First-principles data

Within PBEsol, the ScNbC2(11-20) surface (space group No. 194) (8.0 Å film) is found to have an E_surf of 2.93 J/m2.
Within r2SCAN, Hf_La in MgLa2SnO6 (space group No. 148) (1 in 6) is found to have a total spin moment m_s of the cell of 1 μ_B and a largest local spin magnetic moment μ_spin of 0.319 μ_B.
Fe_P⁰ (9-fold site) in ZrFe6P4 (space group No. 187) (33-atom cell) was studied in LDA, where its electronic DOS in a window of about ±0.4 eV centered on the Fermi energy equals 0.755 states/eV per atom.
the KRhTe2(10-10) surface (space group No. 164) (14.1 Å film) was studied in PBEsol, where its E_surf equals 0.46 J/m2.
Within r²SCAN+D3(BJ), V_Al⁰ (site 4 of 4) in Sc2GaAl5N8 (space group No. 8) (64-atom cell) is found to have a total spin moment m_s of the cell of 3 μ_B and a largest local spin magnetic moment μ_spin of 0.621 μ_B.
Within HSEsol, the SrMg2AuGa(100) surface (space group No. 107) (4.4 Å film) is found to have a workfunction of 2.94 eV.
Pt_i⁰ in Cs2PtH4 (space group No. 136) (28-atom cell) was studied in HSE06, where its calculated width of the largest electronic gap close to E_F equals 3.049 eV and its calculated E_gap (HOMO-LUMO) equals 3.049 eV.
Within PBEsol, V_Zn⁰ in Ag2ZnAsS4 (space group No. 82) (32-atom cell, from the pure elements) is found to have an energy of formation of 1.23 eV.
Within PBEsol, Cu substituting for Ag (5-fold site) in Ag2S2O7 (space group P-1) (1 in 8) is found to have an a-axis length of 6.660 Å, a lattice constant b of 7.013 Å, a cell parameter along the c axis of 7.136 Å, an average distance from the dopant site to its 5 nearest neighbors of 2.366 Å and a ΔV_atom/V_atom of 0.639 %.
Within PET-OMat-S (machine-learned potential), Fe13Sn3 (space group No. 221) is found to have a ν (Hill average) of 0.317.
Rh_Ti (3-fold site) in titanium monoxide (space group No. 189) (1 in 18) was studied in r2SCAN, where its substitutional energy equals 3.91 eV.
Within r²SCAN+D3(BJ), V_Sn⁰ (site 1 of 2) in Ti2Sn2SSe7 (space group No. 156) (36-atom cell, from the pure elements) is found to have an energy of formation of 4.71 eV.
Within PBEsol, the (100) surface of CuAuSn (space group I4/mmm) (4.1 Å film) is found to have an E_surf of 0.99 J/m2.
Within HSE06, the MgPd5Zn2(100) surface (space group No. 139) (4.1 Å film) is found to have a calculated band-gap energy of 0.00 eV.
Within r2SCAN, V_Ta⁰ (next to 2 As and 4 P) in Ta3MoAsP3 (space group No. 38) (24-atom cell) is found to have an electronic DOS in a window of about ±0.4 eV centered on the Fermi energy of 0.398 states/eV per atom.
Within r2SCAN, the CaPb4S5(100) surface (space group No. 71) (8.3 Å film) is found to have an average nearest-neighbor distance of 2.710 Å, a slab thickness d between the centres of the outermost atoms of 6.285 Å and a minimum atomic pair distance r_min of 2.673 Å.
Within HSE06, Ni_Ru⁰ (next to 1 Ni, 5 Ru and 7 Ta) in Ta5Ru6Ni (space group No. 71) (24-atom cell) is found to have an electronic DOS in a window of about ±0.4 eV centered on the Fermi energy of 0.319 states/eV per atom.
Within vdW-DF3-opt1, the bismuth oxyselenide(001) surface (space group No. 15) (11.5 Å film) (remark: doubtful: it includes the strain energy of another functional's geometry) is found to have an E_surf of 0.67 J/m2.
Within PBEsol, Si substituting for Al (site 3 of 4) in Ti2TaAl9 (space group P-1) (1 in 18) is found to have an electronic DOS in a window of about ±0.4 eV centered on the Fermi energy of 0.314 states/eV per atom.
Within HISS, the ThCr2Si2-type SrRh2As2(101) surface (19.1 Å film) is found to have a calculated band-gap energy of 0.00 eV.
Within PBEsol, Zn_Pd in Pd3Au3Ga2 (space group No. 189) (1 in 9) (remark: doubtful) is found to have a substitutional energy of 0.63 eV.
Ba2Ru3O10 (space group No. 2) was studied in r²SCAN-L, where its electronic DOS in a window of about ±0.4 eV centered on the Fermi energy equals 0.612 states/eV per atom.
A freestanding sheet of cobalt(II) selenide (space group No. 166) (2 layers) was studied in HSE06, where its calculated band-gap energy equals 0.00 eV.
Within HSE06, Zn_C⁰ in V4ZnC2S (space group No. 187) (32-atom cell) is found to have an electronic DOS in a window of about ±0.4 eV centered on the Fermi energy of 0.425 states/eV per atom.